DFT results

A neutral vacancy on the nitrogen sublattice in Be2 Br1 N2 Y1 (P-6m2, hexagonal) (24-site supercell, all Δμ = 0 relative to the elemental phases) was studied in GGA-PBEsol (remark: doubtful: it includes the strain energy of another functional's geometry), where its formation energy equals 2.87 eV.